First-principles data

Be5S4Te (I-4m2); LDA; ε(0): 7.7
rubidium calcium thorium sulfide (Rb$_{2}$CaThS$_{4}$) (P2/m); r²SCAN; ε(0): 10.2
copper magnesium aluminum telluride (CuMg$_{2}$AlTe$_{4}$) (I$\bar{4}$2m); r²SCAN; ε(0): 8.5
strontium copper yttrium sulfide (SrCuYS$_{3}$) (Cmcm); PBEsol; ε(0): 15.2
copper cadmium iodide (Cu$_{2}$CdI$_{4}$) (P$\bar{4}$2m); PBEsol (remark: doubtful); ε(0): 7.7
Rb2CN2 (C2/m); PBEsol; ε(0): 7.6
Cd$_{2}$GeSiAs$_{3}$P (P1); r²SCAN (remark: doubtful); ε(0): 14.5
Li7TaO6 (R3), -1.2% uniaxial strain along [0001]; PBEsol; ε(0): 12.7
CdMg2Te3 (Imm2); PBEsol; ε(0): 8.9
ZnCd$_{4}$S$_{2}$Se$_{3}$ (Imm2); PBEsol (remark: doubtful); ε(0): 10.8
zirconium lead oxide (Zr$_{3}$PbO$_{8}$) (P$\bar{4}$3m); PBEsol; ε(0): 34.9
cesium calcium cadmium selenide (Cs$_{2}$CaCd$_{2}$Se$_{4}$) (C2/m), -1% biaxial strain in the (010) plane; r²SCAN; ε(0): 10.2
cesium rubidium telluride (CsRbTe) (P4/nmm), -1.5% biaxial strain in the (001) plane; PBEsol; ε(0): 6.0
rubidium zinc antimonide (RbZnSb) (P$\bar{6}$m2); PBEsol (remark: doubtful); ε(0): 17.9
cesium rubidium gold antimonide (Cs$_{3}$RbAu$_{2}$Sb$_{2}$) (Pm); PBEsol (remark: doubtful); ε(0): 13.1
Li$_{2}$Ga$_{2}$SeTe$_{3}$ (C2); PBEsol; ε(0): 9.9